Computed values

Calculations on Tl3La3S3Te2Se (Cm) with WC (remark: doubtful: it includes the strain energy of another functional's geometry) yield a mixing enthalpy with respect to R3m LaTlSSe and R3m LaTlSTe of 2.531 meV per atom.